According to r2SCAN+rVV10, Sb substituting for Sn in SnGe2O6 (C2/c) (1 in 4) (remark: doubtful: it includes the strain energy of another functional's geometry) has a substitution energy of 2.28 eV. At the r2SCAN meta-GGA level, the trigonal TaWN<sub>2</sub>(11-20) surface (P3m1) (6.1-Å-thick slab) (remark: doubtful: it includes the strain energy of another functional's geometry) shows a surface energy of 1.22 J/m2. Measurements on bulk Mo (Im-3m) find a band gap of 0 eV (a metal, no gap). At the r2SCAN+rVV10 level, the body-centered cubic Mo(110) surface (13.4-Å-thick slab) shows a computed band gap of 0.00 eV. At the DFT (PBE) level, the trigonal TlIn<sub>2</sub>P<sub>3</sub>(11-20) surface (P3m1) (8.4-Å-thick slab) shows an ionization energy of 5.07 eV. At the DFT (PBEsol) level, the tetragonal CoRu(110) surface (P4/mmm) (7.2-Å-thick slab) shows a work function of 5.08 eV. According to DFT (PBEsol), orthorhombic Nb<sub>3</sub>CN<sub>2</sub> (Immm) has a density of states within about 0.2 eV of the Fermi level of 0.421 states/eV per atom. According to PBEsol+D3(BJ), the rhombohedral ordered Cd<sub>0.5</sub>Zn<sub>0.5</sub>Te(11-20) surface (R3m) (6.6-Å-thick slab) has an ionization energy of 5.27 eV. According to DFT (PBEsol), the rhombohedral As<sub>3</sub>P(10-11) surface (R-3m) (10.8-Å-thick slab) has a mean distance to the nearest neighbour of 2.402 Å, a distance between the film's outermost nuclei of 7.901 Å and a shortest distance between two atoms of 2.372 Å. At the MACE-MPA-0 (machine-learned potential) level, the marcasite-type CrSb<sub>2</sub>(001) surface (7.8-Å-thick slab) (remark: not the ground state) shows a surface energy of 0.71 J/m2. According to DFT (PBEsol), the (110) surface of L10 NiPt (P4/mmm) (17.1 Å film) has a work function of 5.44 eV. In the lab, LiNbO3 (R3c) shows an electron affinity of 1.5 eV. At the HSE06 hybrid DFT level, the (11-20) surface of ferroelectric LiNbO3 (R3c) (7.7 Å film) shows an electron affinity of 4.21 eV. At the DFT (PBE) level, orthorhombic AuPb<sub>2</sub>Sn<sub>2</sub> (Aea2) shows a lattice constant a of 6.944 Å, a lattice constant b of 6.823 Å, a lattice constant c of 11.98 Å, a density of 9.935 g/cm³, a mean distance to the nearest neighbour of 2.946 Å and a shortest distance between two atoms of 2.843 Å.